| crystal | space group | case | theory | remark | result |
|---|---|---|---|---|---|
| IrSi | Pnma | (101)-oriented surface, outer planes as cut: Si/Si/Ir2/Ir at depths of 0.0/0.5/0.7/2.4 Å, axes: 5.6 × 3.3 × 6.3 Å | optB88-vdW//rev-vdW-DF2 | not checked against measurements | specific surface energy 2.05 J m-2 |
| unsupported (110) nanosheet comprising 7 cationic layers of orthorhombic Pca21-ZrO2 | - | polar axis c, bare | HSE06 on r2SCAN+rVV10 geometries | not checked against measurements | specific surface energy (mean of both faces) 1.61 J m-2; total energy relative to the bulk m-phase (P21/c) 596.0 meV per cation; bulk energy of the parent phase with respect to monoclinic P21/c bulk 62.7 meV per cation; size of the vacuum-level shift from one face to the other 0.15 eV |
| a free-standing (010) film of 6 cation layers cut from polar orthorhombic (Pca21) HfO2 | - | polar axis c, with 2 × (O replaced by 2 F) on each face per 26 Å² cell | HSE06 on r2SCAN+rVV10 geometries | not checked against measurements | specific surface energy (mean of both faces, relative to the crystal and free HF and H2O at 0 K) -1.03 J m-2; total energy referenced to the monoclinic (P21/c) bulk crystal and isolated HF and H2O at T = 0 K -210.8 meV per cation; bulk energy of the parent phase with respect to monoclinic P21/c bulk 72.4 meV per cation; energy of the exchange reaction between the bare film and HF, evolving H2O, per O replaced by 2 F (negative if exothermic) -2.433 eV; size of the vacuum-level shift from one face to the other 0.00 eV; change in ionization potential relative to the bare film (from the bulk VBM, averaged over both surfaces) -0.14 eV |
| unsupported (101) nanosheet comprising 8 cationic layers of orthorhombic Pca21-Hf0.5Zr0.5O2 | - | polar axis c, Hf and Zr in alternate planes, with 1 × (NH2⁻ added on the positive face and H⁺ added on the negative face) per 37 Å² cell | HSE06 on r2SCAN+rVV10 geometries | not checked against measurements | specific surface energy (mean of both faces, relative to the crystal and free NH3 at 0 K) 1.33 J m-2; energy with respect to the bulk monoclinic (P21/c) phase and isolated NH3 at 0 K 448.2 meV per cation; bulk energy of the parent phase with respect to monoclinic P21/c bulk 66.5 meV per cation; total-energy change per pair of compensating surface charges, relative to the bare film, with NH3 consumed (negative if favored) -2.143 eV |